DFT results

| Crystal | Space group | Case | Functional | Result |
|---|---|---|---|---|
| Cu2TlTe2 | I4/mmm | - | DFT (LDA) | DOS near EF (about ±0.2 eV) 0.348 states/eV per atom |
| MgSnAs2 | R3m | +1.5% uniaxial strain along [11-20], other dimensions held | PET-MAD-S 1.6 (machine-learned potential) | total energy per atom referenced to zero strain 1.644 meV per atom; uniaxial stress (+ tensile, − compressive) 1.240 GPa |